{"compound": "(101)-oriented calcium digermanide surface", "space_group": "No. 141", "method": "PBEsol", "specific surface energy [J/m²]": 0.56}
{"compound": "Rh-Ga compound Rh3Ga7", "space_group": "No. 229", "system": "(111) facet", "method": "r2SCAN", "specific surface energy [J/m²]": 0.95}
{"compound": "Ba2SrC4N2", "space_group": "No. 14", "method": "r2SCAN", "cell volume per atom [Å³ per atom]": 18.7}
{"compound": "titanium selenide TiSe7", "space_group": "No. 11", "method": "r²SCAN+D4", "theoretical bandgap [eV]": 0.00}
{"compound": "BeHfN2", "space_group": "P3m1", "method": "r2SCAN", "mass density [g/cm^3]": 8.60, "ΔE vs. competing phases [meV atom⁻¹]": 148, "cohesive energy [eV per atom]": 6.41}
{"compound": "delafossite LaCuO2", "space_group": "R-3m", "method": "HSE06", "theoretical smallest direct gap [eV]": 3.94}
{"compound": "silver manganese oxide AgMn4O8", "space_group": "No. 8", "system": "temperature: 300", "method": "HSE06", "proportion of heat-carrying phonon scattering due to 4-phonon interactions at 300 K (Peierls-Boltzmann equation, HSE06 hybrid functional) [%]": 13.0, "phonon mean free path at 50% cumulative lattice thermal conductivity at 300 K (BTE, HSE06) [nm]": 19.9}
{"compound": "Be3WN4", "space_group": "P-43m", "method": "HSE06", "theoretical smallest direct gap [eV]": 4.51, "theoretical fundamental gap including spin–orbit effects [eV]": 4.34, "mass density [g/cm^3]": 6.25, "ΔE vs. competing phases [meV atom⁻¹]": 68}
{"compound": "Be6Al4Si8C11N4", "space_group": "P3m1", "method": "r²SCAN+rVV10", "ΔE vs. competing phases [meV atom⁻¹]": 39}
{"compound": "LaIr4Sn2GeSb9", "space_group": "No. 1", "method": "HSE06", "theoretical bandgap [eV]": 0.48}
{"compound": "LiZnTiWO6", "space_group": "No. 2", "method": "r²SCAN+rVV10", "B0 [GPa]": 145}
{"compound": "PtBeGe", "space_group": "F-43m", "system": "(110) surface", "method": "r2SCAN", "work function [eV]": 4.75}
{"compound": "Ge4NbN7", "space_group": "No. 216", "method": "HSE06", "theoretical smallest direct gap [eV]": 2.27}
{"compound": "tetragonal tin monophosphide", "method": "PBEsol", "net spin moment [μB per atom]": 0.00}
{"compound": "HgZn2Te3", "space_group": "Cc", "system": "(22-1) surface", "method": "r2SCAN", "specific surface energy [J/m²]": 0.33}
{"compound": "barium copper tin oxide BaCu3Sn4O12", "space_group": "No. 204", "method": "r²SCAN+U", "cell volume per atom [Å³ per atom]": 11.6}
{"compound": "titanium niobium oxide TiNbO4", "space_group": "No. 15", "method": "r²SCAN+U", "remark": "the magnetic order is undecided", "net spin moment [μB per atom]": 0.17}
{"compound": "Ho6WO12", "space_group": "R-3", "system": "(0001) surface", "method": "r2SCAN", "remark": "4f levels left out", "ionization potential [eV]": 6.17}
{"compound": "cesium tantalum tungsten nitride CsTaW2N6", "space_group": "No. 141", "system": "(110) facet", "method": "r2SCAN", "specific surface energy [J/m²]": 0.96}
{"compound": "scandium titanium nitride Sc12Ti5N18", "space_group": "No. 2", "system": "(-223) facet", "method": "r2SCAN", "work function [eV]": 2.81}
{"compound": "magnesium gallium zirconium nitride MgGa3ZrN5", "space_group": "No. 160", "method": "r2SCAN", "cell volume per atom [Å³ per atom]": 11.5}
{"compound": "Ca2Hf3O8", "space_group": "R-3m", "method": "r2SCAN", "modulus of rigidity (G) [GPa]": 61, "elastic modulus (E) [GPa]": 158}
{"compound": "Cs2PbSi", "space_group": "I41cd", "method": "r2SCAN", "cell volume per atom [Å³ per atom]": 43.7}
{"compound": "tungstia", "space_group": "No. 39", "method": "HSE06", "net spin moment [μB per atom]": 0.00}
{"compound": "monoclinic aluminum orthoniobate", "space_group": "No. 12", "method": "Meep, on r²SCAN with the gap of HSE06", "wire-grid PER at 193 nm [dB]": 27.9, "TM transmittance of the wire-grid polarizer at 193 nm [%]": 18}
{"compound": "Ba6Sr4Mg2Ga2OsTa2W3O30", "space_group": "No. 71", "method": "r²SCAN+U", "remark": "without LO-TO splitting", "highest Γ-point phonon frequency [cm⁻¹]": 833}
{"compound": "TiWP4", "space_group": "Cm", "method": "r2SCAN", "cell volume per atom [Å³ per atom]": 15.0}
{"compound": "zinc tin oxide Zn3Sn4O7", "space_group": "No. 36", "method": "r2SCAN", "theoretical Kane parameter Ep for the transition across the lowest direct bandgap [eV]": 0.00}
{"compound": "neodymium lutetium scandium oxide NdLuSc2O6", "space_group": "No. 26", "system": "temperature: 300", "method": "Boltzmann equation in the hybrid HSE06", "Tr(κph)/3 at 300 K at the HSE06 level [W/m-K]": 2.19, "LTC in the most thermally resistive direction at 300 K from the phonon Boltzmann equation at the HSE06 level [W/m-K]": 2.07, "ratio of maximum to minimum directional lattice thermal conductivity at 300 K from the Boltzmann transport equation with HSE06": 1.12, "average phonon linewidth-to-frequency ratio at 300 K from the Boltzmann transport equation with HSE06 [%]": 4.20, "ratio of coherences' conductivity κC to total lattice thermal conductivity at 300 K (Boltzmann equation, HSE06) [%]": 24.00}
{"compound": "monoclinic zirconium(IV) oxide", "space_group": "No. 14", "method": "an optimally tuned hybrid with spin-orbit coupling", "theoretical bandgap [eV]": 5.73, "experiment": "band gap 5.83 eV (monoclinic, direct)"}
{"compound": "Cd-In-Sn compound CdIn3Sn2", "space_group": "No. 123", "method": "r2SCAN", "net spin moment [μB per atom]": 0.00}
{"compound": "As2O2S", "space_group": "No. 1", "method": "HSE06", "theoretical bandgap [eV]": 3.25}